| crystal | symmetry | case | method | remark | result |
|---|---|---|---|---|---|
| Au6ZnGa intermetallic | C2/m | neutral Zn vacancy (VZn), cell size N_atoms = 32 | DFT-PBEsol | doubtful | DOS within ~0.4 eV of E_F 0.271 states/eV per atom |
| CuHgSeBr | Pmma | Al on the Hg site (AlHg) (site 2 of 2), 1/8 substitution | AM05 | doubtful: it includes the strain energy of another functional's geometry | substitution energy E_sub 0.22 eV |